DFT results

Compound  System  Method  Remark  q_Bader(ads) [e]  ΔΦ (after minus before adsorption) [eV]  Maximum harmonic vibrational wavenumber of the adsorbate [cm-1]
CH₂OH adsorbed on the (0001) surface of Ru precovered with 3.1 Me-amd per nm²  1.59 nm² cell, Me-amd: N,N'-dimethylacetamidinate  rev-vdW-DF2  -  -0.34  -0.08  3143
HCOO adsorbed on Ir(211) precovered with 9.1 CO per nm²  1.09 nm² cell  rev-vdW-DF2  -  -0.47  -0.19  2971
NbF₅ on Si-terminated NbSi₂(101̄2) with a preadsorbed N(CH₃)₂ density of 3.3 × 10¹⁴ cm⁻²  surface cell area 1.53 nm²  rev-vdW-DF2  the surface itself rearranges; an adsorbed state may be short-lived; the search may have missed a lower arrangement of the layer  -2.08  0.35  565
atomic F adsorbed on Si-terminated tetragonal WSi2(112) precovered with 16.9 F per nm²  1.24 nm² cell  rev-vdW-DF2  the surface itself rearranges; the layer rearranges into a lower form than its reference; the layer has a lower arrangement that the search missed; may include a further rebuilding of the surface  -0.82  -0.15  704